Computed values

At the HSE06 on r2SCAN+rVV10 geometries level, zb-AlN:Yb with Yb on 16.7% of cation sites (fully relaxed Al40Yb8N48 supercell, one special quasi-random structure) (remark: not checked against measurements) shows an energy relative to the wurtzite phase of 84.1 meV per formula unit.
At the r2SCAN meta-GGA level, cubic zinc-blende GaN with 12.5% of the cations substituted by Li and 12.5% by Nb (fully relaxed Ga36Li6Nb6N48 supercell, one special quasi-random structure) (remark: not checked against measurements) shows an energy relative to the wurtzite phase of -47.8 meV per formula unit.
According to r2SCAN+rVV10, zb-Al0.67Sc0.33N:B with B on 8.33% of cation sites (fully relaxed Al28Sc16B4N48 supercell, one special quasi-random structure) (remark: not checked against measurements) has an energy relative to the wurtzite phase of 119.6 meV per formula unit.
According to DFT-LDA, the layered hexagonal polymorph of ZnO (kept unbuckled) with magnesium on 50% of all metal sites and every other basal plane left dopant-free (no external stress, supercell composition Zn24Mg24O48) (remark: not checked against measurements) has an energy relative to the wurtzite phase of -1.3 meV per formula unit.
According to r2SCAN meta-GGA, zb-AlN:Dy with Dy on 4.17% of cation sites (fully relaxed Al46Dy2N48 supercell, one special quasi-random structure) (remark: not checked against measurements) has an energy relative to the wurtzite phase of 55.1 meV per formula unit.
According to r2SCAN meta-GGA, planar-constrained hexagonal h-ZnO with 16.7% of the cations replaced by Be (fully relaxed Zn40Be8O48 supercell, one special quasi-random structure) (remark: not checked against measurements) has an energy relative to the wurtzite phase of 173.0 meV per formula unit.
At the HSE06 on r2SCAN+rVV10 geometries level, planar-constrained hexagonal h-Al0.75Sc0.25N with 8.33% of the cations replaced by La (fully relaxed Al32Sc12La4N48 supercell, one special quasi-random structure) (remark: not checked against measurements) shows an energy relative to the wurtzite phase of 175.3 meV per formula unit.
At the r2SCAN meta-GGA level, planar-constrained hexagonal h-Al0.75Sc0.25N with 12.5% of the cations replaced by In (fully relaxed Al30Sc12In6N48 supercell, one special quasi-random structure) (remark: not checked against measurements) shows an energy relative to the wurtzite phase of 166.4 meV per formula unit.
According to DFT (PBEsol), layered hexagonal (held flat) GaN with Ca on 12.5% of the cation sites and Si on 12.5% of the cation sites (stress-free, one quasi-random Ga36Ca6Si6N48 cell) (remark: not checked against measurements) has an energy relative to the wurtzite phase of 379.8 meV per formula unit.
According to r2SCAN+rVV10, planar-constrained hexagonal h-Al0.83Sc0.17N with 4.17% of the cations replaced by Lu (fully relaxed Al38Sc8Lu2N48 supercell, one special quasi-random structure) (remark: not checked against measurements) has an energy relative to the wurtzite phase of 149.5 meV per formula unit.
At the DFT-LDA level, cubic zinc-blende AlN with 16.7% of the cations substituted by Mg and 16.7% by Zr (fully relaxed Al32Mg8Zr8N48 supercell, one special quasi-random structure) (remark: not checked against measurements) shows an energy relative to the wurtzite phase of 61.1 meV per formula unit.
At the HSE06 on r2SCAN+rVV10 geometries level, zinc and titanium co-doped AlN, hexagonal BN-like polymorph with planarity enforced, 8.33% and 8.33% of cation sites respectively (fully relaxed Al40Zn4Ti4N48 supercell, one special quasi-random structure) (remark: not checked against measurements) shows an energy relative to the wurtzite phase of 173.9 meV per formula unit.
According to HSE06 on r2SCAN+rVV10 geometries, magnesium and zirconium co-doped AlN, hexagonal BN-like polymorph with planarity enforced, 25% and 25% of cation sites respectively (fully relaxed Al24Mg12Zr12N48 supercell, one special quasi-random structure) (remark: not checked against measurements) has an energy relative to the wurtzite phase of 39.8 meV per formula unit.
According to DFT (PBEsol), NaCl-type Ga0.75Sc0.25N with Al substituting 25% of the cations (fully relaxed Ga24Sc12Al12N48 supercell, one special quasi-random structure) (remark: the same calculation in r2SCAN+rVV10 missed its lab check) has an energy relative to the wurtzite phase of 335.0 meV per formula unit.
At the r2SCAN+rVV10 level, NaCl-type ZnO with Cd substituting 50% of the cations (fully relaxed Zn24Cd24O48 supercell, one special quasi-random structure) (remark: this method missed its lab check; an electronic state is unsure) shows an energy relative to the wurtzite phase of 28.4 meV per formula unit.
According to r2SCAN meta-GGA, planar-constrained hexagonal h-Al0.83Sc0.17N with 16.7% of the cations replaced by Gd (fully relaxed Al32Sc8Gd8N48 supercell, one special quasi-random structure) (remark: not checked against measurements) has an energy relative to the wurtzite phase of 183.8 meV per formula unit.